Crystal; Case; Functional; Remark; Result
freestanding (011)-oriented ZrO2 thin film 8 cation layers thick, cut from the ferroelectric orthorhombic Pca2_1 phase; polar axis [001], (1×2) surface cell of 76 Å² with 3 × (F⁻ adsorbed on the P+ surface, F substituted for O on the P− surface); PBEsol on r2SCAN+rVV10 geometries; "not checked against measurements; includes the effect of the field from its faces' net charge; the bare film is only metastable; it may have no barrier to the lower form; only metastable"; ΔE per added surface charge pair vs. the bare slab (HF consumed, H2O released, ΔE < 0 is favorable) -3.002 eV
a free-standing (011) film of 6 cation layers cut from polar orthorhombic (Pca21) Hf0.5Zr0.5O2; polar axis c, Hf and Zr in alternate planes, with 3 H2O taken up on each face and 1 × (H⁺ taken off on the positive face and H⁺ added on the negative face) per 37 Å² cell; r2SCAN+rVV10; "not checked against measurements; the bare film is only metastable"; energy change per cell on H2O uptake, relative to the bare film (negative if favourable) -10.339 eV
freestanding (101)-oriented HfO2 thin film 8 cation layers thick, cut from the ferroelectric orthorhombic Pca2_1 phase; polar axis along c, 2 O per surface replaced by 2 F each, per 36 Å² cell; PBEsol on r2SCAN+rVV10 geometries; "not checked against measurements; includes the effect of the field from its faces' net charge; the bare film is only metastable; it may have no barrier to the lower form; only metastable"; reaction energy relative to the bare film per O replaced by 2 F, consuming HF and releasing H2O (negative if favorable) -2.439 eV